- rhombohedral Ag3Bi3ZrS8 (No. 166): r²SCAN gap slope with pressure -28.2 meV/GPa, calculated gap slope with log volume 1.60 eV, calculated least direct gap slope with log volume 3.19 eV, hydrostatic bulk modulus 56.8 GPa
- triclinic NaZnHP2O7 (No. 2): r²SCAN gap slope with pressure 66.4 meV/GPa, calculated gap slope with log volume -4.27 eV, calculated least direct gap slope with log volume -4.56 eV, hydrostatic bulk modulus 64.2 GPa